DFT results

As1 In4 P2 Sb1 [P3m1] was studied in r2SCAN, where its unit-cell parameter a equals 4.315 Å and its length of lattice vector c equals 14.23 Å.